Task: estimate the HSE06 on r2SCAN geometries result for an O atom (bonded to 3 In and 1 Zn; 2.97 Å from the defect) at an O vacancy (charge +2; the missing O was bonded to 4 In; nearest metals In at 1.8 Å, In at 2.4 Å, In at 2.9 Å, In at 3.0 Å and Zn at 3.2 Å) in amorphous In-Zn oxide (In:Zn = 5:1) (remark: such values missed their lab check; a learned potential made the glass).
Answer: C_Q(¹⁷O) -2.94 MHz

Q: What does LAK on r2SCAN geometries give for an O atom (bonded to 1 In and 2 Ga; 2.83 Å from the defect) at interstitial H (charge -1; as a hydroxyl; nearest metals Ga at 2.5 Å, Ga at 2.5 Å, Ga at 2.6 Å, Ga at 2.6 Å and Ga at 2.9 Å) in amorphous In-Ga oxide (In:Ga = 1:5) (remark: such values missed their lab check; a learned potential made the glass; metals trap two of the electrons, and in HSE06 such forms are almost never as stable as charge +1; includes a lasting rearrangement of the glass)?
A: The C_Q(¹⁷O) is 5.22 MHz.

Q: What does r²SCAN give for an O atom (bonded to 3 Ga; 2.74 Å from the defect) at interstitial H (charge +1; as a hydroxyl; nearest metals Ga at 2.3 Å, Zn at 2.4 Å, Zn at 2.8 Å, Ga at 3.0 Å and Ga at 3.3 Å) in amorphous gallium-zinc oxide (5:1 Ga:Zn) (remark: such values missed their lab check; a learned potential made the glass)?
A: The C_Q(¹⁷O) is 4.93 MHz and the ηQ is 0.62.

Task: estimate the r2SCAN with semicore states result for an O atom (bonded to 2 In and 1 Ga at 1.85 to 2.14 Å) (the lower in coupling of 2 such) in amorphous indium-gallium oxide (2:1 In:Ga) (sample 4, generated by quenching, no defect introduced) (remark: such values missed their lab check; a learned potential made the glass).
Answer: C_Q(¹⁷O) 2.73 MHz

Task: estimate the HSE06 on r2SCAN geometries result for an O atom (bonded to 4 Zn; 3.08 Å from the defect) at interstitial H (charge -1; as H on metal; nearest metals Zn at 1.6 Å, Zn at 1.7 Å, Zn at 2.4 Å, Zn at 2.4 Å and Zn at 3.0 Å) in amorphous Ga-Zn oxide (Ga:Zn = 1:5) (remark: such values missed their lab check; a learned potential made the glass; usually not the lowest form at this charge; the sign means little, as η is near 1).
Answer: C_Q(¹⁷O) 2.37 MHz

Q: What does HSE06 on r2SCAN geometries give for an O atom (bonded to 2 In and 1 Ga; 3.25 Å from the defect) at an O vacancy (charge 0; the missing O was bonded to 1 In and 2 Ga; nearest metals In at 1.7 Å, Ga at 1.8 Å, Ga at 2.6 Å, Ga at 3.1 Å and In at 3.8 Å) in amorphous In-Ga-Zn oxide (In:Ga:Zn = 3:2:1) (remark: such values missed their lab check; a learned potential made the glass)?
A: The C_Q(¹⁷O) is 5.03 MHz.

Q: What does r²SCAN give for an O atom (bonded to 1 Ga and 3 Zn; 3.58 Å from the defect) at an O vacancy holding one H (charge +1; as H on metal; the missing O was bonded to 2 Ga and 1 Zn; nearest metals Ga at 1.8 Å, Zn at 2.0 Å, Ga at 2.8 Å, Ga at 3.5 Å and Ga at 3.6 Å) in amorphous Ga-Zn oxide (Ga:Zn = 1:1) (remark: such values missed their lab check; a learned potential made the glass; the sign means little, as η is near 1)?
A: The C_Q(¹⁷O) is -3.52 MHz and the ηQ is 0.90.

Task: estimate the LAK on r2SCAN geometries result for an O atom (bonded to 3 In and 1 Zn; 3.22 Å from the defect) at an O vacancy holding one H (charge -1; as H on metal; the missing O was bonded to 2 In and 2 Zn; nearest metals Zn at 1.8 Å, In at 1.9 Å, In at 1.9 Å, Zn at 2.5 Å and Zn at 3.1 Å) in non-crystalline In–Ga–Zn oxide with [In]:[Ga]:[Zn] = 5:1:6 (remark: such values missed their lab check; a learned potential made the glass; the structure isn't a minimum in HSE06; metals trap two of the electrons, and in HSE06 such forms are almost never as stable as charge +1).
Answer: C_Q(¹⁷O) 2.37 MHz

Q: What does HSE06 on r2SCAN geometries give for an O atom (bonded to 3 In and 1 Ga; 3.58 Å from the defect) at interstitial H (charge +1; as a hydroxyl; nearest metals Ga at 2.4 Å, Ga at 2.5 Å, Ga at 2.5 Å, Ga at 2.6 Å and In at 3.2 Å) in amorphous indium-gallium oxide (1:1 In:Ga) (remark: such values missed their lab check; a learned potential made the glass)?
A: The C_Q(¹⁷O) is 4.52 MHz.

Q: What does LAK on r2SCAN geometries give for an O atom (bonded to 1 In, 1 Ga and 2 Zn at 1.88 to 2.42 Å) in non-crystalline In–Ga–Zn oxide with [In]:[Ga]:[Zn] = 1:4:1 (sample 3, generated by quenching, no defect introduced) (remark: such values missed their lab check; a learned potential made the glass)?
A: The C_Q(¹⁷O) is 4.50 MHz.

Q: What does r²SCAN give for an O atom (bonded to 1 In and 2 Ga; 3.87 Å from the defect) at interstitial H (charge -1; as a hydroxyl; nearest metals Ga at 2.3 Å, Ga at 2.4 Å, Ga at 2.6 Å, Ga at 3.0 Å and In at 3.3 Å) in amorphous indium-gallium oxide (1:2 In:Ga) (remark: such values missed their lab check; a learned potential made the glass; metals trap two of the electrons, and in HSE06 such forms are almost never as stable as charge +1)?
A: The C_Q(¹⁷O) is 4.46 MHz and the ηQ is 0.87.

Task: estimate the HSE06 on r2SCAN geometries result for an O atom (bonded to 1 In and 3 Zn; 3.86 Å from the defect) at interstitial H (charge +1; as a hydroxyl; nearest metals Zn at 2.4 Å, Zn at 2.4 Å, Zn at 2.5 Å, Zn at 2.6 Å and In at 2.6 Å) in amorphous indium-zinc oxide (1:2 In:Zn) (remark: such values missed their lab check; a learned potential made the glass).
Answer: C_Q(¹⁷O) -2.80 MHz

Task: estimate the HSE06 on r2SCAN geometries result for an O atom (bonded to 2 Ga and 1 Zn; 3.72 Å from the defect) at interstitial H (charge -1; as a hydroxyl; nearest metals Ga at 2.4 Å, Ga at 2.4 Å, Ga at 2.6 Å, Ga at 2.9 Å and Ga at 3.0 Å) in amorphous Ga-Zn oxide (Ga:Zn = 2:1) (remark: such values missed their lab check; a learned potential made the glass; metals trap two of the electrons; includes a lasting rearrangement of the glass).
Answer: C_Q(¹⁷O) 5.96 MHz

Task: estimate the r²SCAN result for an O atom (bonded to 1 Ga and 3 Zn; to 1 Ga and 2 Zn without the defect; 3.47 Å from the defect) at interstitial H (charge -1; as a hydroxyl; nearest metals Ga at 2.4 Å, Ga at 2.5 Å, Zn at 2.8 Å, Ga at 2.8 Å and Zn at 3.3 Å) in amorphous gallium-zinc oxide (1:2 Ga:Zn) (remark: such values missed their lab check; a learned potential made the glass; it may ionize in a larger cell; metals trap two of the electrons, and in HSE06 such forms are almost never as stable as charge +1; includes a lasting rearrangement of the glass).
Answer: C_Q(¹⁷O) -2.00 MHz and ηQ 0.28

Task: estimate the r2SCAN with semicore states result for an O atom (bonded to 4 In at 2.08 to 2.37 Å) in amorphous indium-zinc oxide (2:1 In:Zn) (sample 3, generated by quenching, no defect introduced) (remark: such values missed their lab check; a learned potential made the glass).
Answer: C_Q(¹⁷O) -2.35 MHz

Q: What does LAK on r2SCAN geometries give for an O atom (bonded to 1 In and 2 Ga at 1.82 to 2.32 Å) in non-crystalline In–Ga–Zn oxide with [In]:[Ga]:[Zn] = 1:2:1 (sample 7, generated by quenching, no defect introduced) (remark: such values missed their lab check; a learned potential made the glass)?
A: The C_Q(¹⁷O) is 5.30 MHz.